Computed values

compound, space group, system, method, remark, E_surf with the bulk solid and H₂ molecules as reference states [J/m^2]
(101̄0)-oriented wurtzite silicon carbide surface, -, 8.0-Å-thick slab passivated with hydrogen, r²SCAN+D4, doubtful: it includes the strain energy of another functional's geometry, 0.156
tin silicide (SnSi₂), "I4₁/amd, No. 141", "(1 0 1) facet, 12.0-Å-thick slab passivated with hydrogen", GGA-PBE, doubtful: it includes the strain energy of another functional's geometry, 0.175
(101̄0)-oriented wurtzite GeSi surface, -, 10.2-Å-thick slab passivated with hydrogen, PET-OMat-S (machine-learned potential), -, 0.144
SnGe, F-43m, "(110) surface, 6.5 Å film, hydrogen-capped", GGA-PBEsol, -, 0.415